Formula	Symmetry	System	Theory	Remark	Result
CuAu-type NbIr	-	-1% uniaxial strain along [001]	LDA	-	electronic density of states near the Fermi level (within about 0.2 eV) 0.806 states/eV per atom; mean carrier speed at the Fermi energy 6.176 10⁵ m/s; longitudinal stress in uniaxial tension (+) or compression (−) -3.222 GPa
Ta2Sn3S10	P-3m1	-	rev-vdW-DF2	-	volume 21.4 Å^3/atom
LiBa₂Fe₂N₃	C2/c	-	HSE06	-	a 6.940 Å; b 11.80 Å; cell length c 6.865 Å; calculated density 5.155 g/cc; average nearest-neighbor distance 2.116 Å; ∠(a, c) of the conventional cell 93.83 degrees
LiYBr₄	P2/m	-	TASK	doubtful	reciprocal of the direction-averaged inverse hole effective mass 2.214 m_e